{"compound": "InGaAlSb3", "space_group": "Pm, No. 6", "system": "zinc-for-aluminum substitution (site 2 of 2), site fraction 1/4", "method": "DFT (LDA)", "remark": "doubtful: it includes the strain energy of another functional's geometry", "substitutional energy [eV]": 0.50}
{"compound": "ordered chalcopyrite zinc tin phosphide", "system": "sodium-for-tin substitution, site fraction 1/8", "method": "hybrid DFT (HSE06)", "remark": "doubtful: it includes the strain energy of another functional's geometry", "substitutional energy [eV]": 2.17}
{"compound": "SnSb2Te4", "space_group": "R-3m, No. 166", "system": "sulfur-for-tellurium substitution (3-fold site), site fraction 1/16", "method": "r2SCAN+rVV10", "substitutional energy [eV]": -0.07}
{"compound": "AuInSn", "space_group": "Cm, No. 8", "system": "cadmium-for-indium substitution (site 2 of 4), site fraction 1/12", "method": "DFT-PBEsol", "substitutional energy [eV]": 0.05}